First-principles data

1. Ba3GaGe3 (space group Imm2): DFT (r2SCAN) formation energy per atom -0.68 eV per atom
2. La3FeO6 (space group Cmc21): hybrid DFT (HSE06) formation energy per atom -3.14 eV per atom
3. Zr5TiN6 (space group P63/mcm), (11-21) surface: DFT (r2SCAN) surface energy γ 2.18 J m⁻²
4. ZrTi2S (space group Cmcm): DFT (PBEsol) density 5.74 g/cc, energy above the lowest-energy combination of other phases -47 meV per atom, electronic DOS g(EF) 0.66 per eV per atom
5. Zr3Pd4Sb4 (space group I-42m): r2SCANh formation energy per atom -0.91 eV per atom
6. Li2HfTeO6 (space group R3): DFT (r2SCAN) shear modulus G 104 GPa, Young's modulus (Y) 249 GPa
7. Ba2Cu2O5 (space group Pna21): hybrid DFT (HSE06) bulk modulus K at the HSE06 level 54 GPa, shear modulus (HSE06) 22 GPa, HSE06 Young's modulus 59 GPa
8. corundum-type Tl2O3: derived from VASP (r2SCAN) and from the RPA on formation and cohesion (on r2SCAN's orbitals) discrepancy in energy of formation between the random-phase approximation and the exchange-correlation functional 0.024 eV per atom
9. Sn5Se6 (space group C2/m), (10-1) surface: DFT (r2SCAN) work function Φ 4.66 eV
10. Cd2ZnS3 (space group Imm2): DFT (r2SCAN) density 4.59 g/cc, energy above the lowest-energy combination of other phases 12 meV per atom
11. TlFeO3 (space group Pnma): r2SCAN+U shear modulus G 73 GPa, Young's modulus (Y) 192 GPa
12. RbNaPbO3(110) surface (space group Cmcm): r2SCAN+rVV10 surface energy γ 0.53 J m⁻²
13. WFe2(101) surface (space group I4/mmm): DFT (r2SCAN) surface energy γ 3.17 J m⁻²
14. ordered Zr0.75Ti0.25O2 (space group I-42m): DFT (r2SCAN) V/N 11.1 Å^3/atom
15. Ce2Cu2Hg (space group Cmmm): DFT (r2SCAN) V/N 22.9 Å^3/atom
16. Ta2Cr2C3 (space group R-3m), double counting: fixed, bands: r2scan, kelvin: 600: r2SCAN+DMFT at 600 K with a fixed double counting, paramagnetic paramagnetic DMFT band gap 0.0 eV, maximum persistent local moment μ_loc (one Cartesian component, paramagnetic DMFT) 0.60 μ_B, maximum DMFT instantaneous local moment √⟨m_z²⟩ 2.11 μ_B
17. cementite (Fe3C) (space group Pnma), (101) surface: DFT (r2SCAN) work function Φ 4.24 eV
18. Co3Ni(30-31) surface (space group P63/mmc): DFT (r2SCAN) surface energy γ 2.60 J m⁻²
19. ZrTi2O (space group Cmmm): DFT (r2SCAN) formation energy per atom -1.56 eV per atom
20. LiCaPaF8 (space group Pmmm): DFT (r2SCAN) V/N 13.8 Å^3/atom
21. Cs2ZnTe (space group Fm-3m): r2SCAN+rVV10 density 4.39 g/cc, energy above the lowest-energy combination of other phases 284 meV per atom, cohesive energy of the solid 2.09 eV per atom
22. SrMn2Sb2 (space group I4/mmm): DFT (r2SCAN) formation energy per atom -0.66 eV per atom
23. Sr2Pt2Ge (space group C2/c): DFT (r2SCAN) density 9.05 g/cc, energy above the lowest-energy combination of other phases 31 meV per atom, cohesive energy of the solid 4.69 eV per atom, electronic DOS g(EF) 0.46 per eV per atom
24. La3Mg4Rh4 (space group Immm): DFT (r2SCAN) V/N 21.6 Å^3/atom